WMoN2 [P3m1]
functional: DFT (LDA)
remark: doubtful: it includes the strain energy of another functional's geometry
ΔHf: -0.68 eV atom⁻¹

Hf2NbMo3N6 [P-62m, No. 189]
functional: PET-OMat-S (machine-learned potential)
ΔHf: -0.91 eV atom⁻¹

TaW3Se8 [P-6m2]
functional: rev-vdW-DF2
remark: doubtful: it includes the strain energy of another functional's geometry
ΔHf: -0.63 eV atom⁻¹

In4Ga2P3Sb3 [C2]
functional: rSCAN
remark: doubtful: it includes the strain energy of another functional's geometry
ΔHf: -0.28 eV atom⁻¹

InAlTe2 [P-6m2, No. 187]
functional: PET-OMat-S+D3(BJ) (machine-learned potential)
ΔHf: -0.27 eV atom⁻¹

LaSc7 [P-6m2, No. 187]
functional: DFT (r2SCAN)
ΔHf: 0.04 eV atom⁻¹

double perovskite Cs2AgSbCl6 [Fm-3m, No. 225]
functional: revPBE+D3(BJ)
ΔHf: -1.58 eV atom⁻¹

SnSiO4 [P2, No. 3]
functional: SevenNet-0 (machine-learned potential)
ΔHf: -2.08 eV atom⁻¹